Calculated properties

r2SCAN meta-GGA run on Al (Fm-3m), Mg_Al-O_i pair, 108-site supercell, 4.39 Å apart, sharing 1 host neighbour, O beside 4 Al (remark: not checked against measurements; may not be converged with the k-mesh) finished: binding energy of the complex (positive if association is favoured) = 0.037 eV